Computed values

Q: What does GGA-PBE give for K4Li2AsP in Amm2 (-1.5% biaxial strain parallel to (001))?
A: The half-trace of the in-plane stress tensor (compression negative) is -0.554 GPa.